First-principles data

Calculations on the complex formed by a La-for-Hf substitution and a Mg-for-Hf substitution in HfO2 (hafnium oxide) (Pca21, #29) (charge 0, spin 1/2, about C1 symmetry, nucleus: Hf with 7 O at 2.03 to 2.26 Å, 2.11 Å from the atom with the most spin) with HSE06 hybrid DFT (remark: the electron may be partly the host's own) yield an atomic spin population (Voronoi partitioning) of -0.015 electrons, a s-orbital spin population in the atom's PAW sphere of -0.001 electrons, a p contribution to the site's PAW-sphere spin magnetisation of -0.001 electrons and a d-projected spin magnetization within the atom's PAW sphere of -0.016 electrons.
With DD-PBE0 on HSE06 geometries, we obtain for the complex formed by a substitutional In dopant and a substitutional Te dopant in Si (silicon) (charge 0, spin 1/2, about C3v symmetry, nucleus: Si with 4 Si at 2.35 to 2.36 Å, 5.77 Å from the atom with the most spin, mean of 6 alike) (remark: the cell is far too small for this state) an atomic spin population (Voronoi partitioning) of 0.007 electrons.
Calculations on B on C's site next to Ge on Si's site in 4H-SiC (P63mc) (4H polytype, charge 0, spin 1/2, on the hexagonal site of Si and the quasi-cubic site of C, about C1 symmetry, nucleus: Si with 3 C at 1.89 to 1.90 Å and 1 B at 1.91 Å, 1.91 Å from the atom with the most spin, mean of 2 alike) with DD-PBE0 on HSE06 geometries yield an atomic spin population (Voronoi partitioning) of 0.003 electrons.
With r2SCAN on HSE06 geometries, we obtain for the complex formed by a C-for-O substitution and a Mg-for-Zr substitution in monoclinic zirconia (charge +1, spin 1/2, on the O site with 3 Zr at a mean 2.09 Å, about C1 symmetry, nucleus: C with 2 O at 1.36 to 1.40 Å, 1 Mg at 2.10 Å and 1 Zr at 2.36 Å, part of the defect and with the most spin) (remark: this charge is never the stable one) an atomic spin population (Voronoi partitioning) of 0.534 electrons.